Ta2W2SSe7 in Pm
functional: rev-vdW-DF2
average DOS within approximately ±0.4 eV of the Fermi level: 0.341 states/eV per atom

tetragonal AlN2Ni6Tl in P4/mmm
functional: r²SCAN
average DOS within approximately ±0.4 eV of the Fermi level: 0.486 states/eV per atom
polycrystalline shear modulus in the Voigt-Reuss-Hill approximation: 66.11 GPa
polycrystalline Young's modulus (Hill): 178.8 GPa
elastic stiffness c11: 323.9 GPa
elastic stiffness c12: 144.2 GPa
elastic stiffness c13: 145.6 GPa